Simulation summary

Task: estimate the RPBE//rev-vdW-DF2 result for the reaction Zr(CH3CH(CH2)CH3)Cp2Cl* → ZrCp2Cl* + CH3CH(CH2)CH3* on Al-terminated D023-ZrAl3(110) (remark: this method puts whole depositions too far uphill).
Answer: ΔE_rxn (species adsorbed separately) -0.62 eV

Task: estimate the RPBE//rev-vdW-DF2 result for the surface reaction CH2OH_ads → HCHO_ads + H_ads on single-crystal Rh(100) (remark: not checked against measurements).
Answer: ΔE_rxn (species adsorbed separately) -0.26 eV

Task: estimate the r2SCAN+rVV10//rev-vdW-DF2 result for the reaction BH2OC(CF3)(CHC(CF3)(O))* → BHOC(CF3)(CHC(CF3)(O))* + H* on Ir(111) (remark: not checked against measurements; a bond is so stretched that an adsorbate may be little more than its pieces; a lower, chelated state may have been missed).
Answer: ΔE_rxn (species adsorbed separately) -0.17 eV

Q: What does r2SCAN+rVV10//rev-vdW-DF2 give for the dissociation of adsorbed CH2CC into adsorbed CHCC and H on the Al/Ru-terminated RuAl(110) surface (remark: not checked against measurements; the slab's lower magnetic state isn't used)?
A: The ΔE_rxn (species adsorbed separately) is -0.34 eV.

Task: estimate the optB88-vdW//rev-vdW-DF2 result for the reaction AlH2(iPr-amd)* → AlH(iPr-amd)* + H* on Al/Cu-terminated θ-CuAl2(101) (iPr-amd: N,N'-diisopropylacetamidinate) (remark: this method puts whole depositions too far uphill).
Answer: ΔE_rxn (species adsorbed separately) -0.33 eV

Task: estimate the r2SCAN+rVV10 result for the reaction SiCl3* + H* → SiCl2* + HCl(g) (elimination from an adsorbed fragment; the group's Cl leaves with the other site's H) at two bonded surface atoms (Ge-SiCl3 and Ge-H) on otherwise H-covered Ge(110) (1.36 nm² cell) (remark: not checked against measurements; a state with two lone dangling bonds may have a lower, spin-polarized form; other bonds change too).
Answer: reaction energy with products at infinite separation 2.38 eV, ΔE_rxn (adsorbed products, before desorption) 2.13 eV and desorption energy E_des (gaseous product) 0.25 eV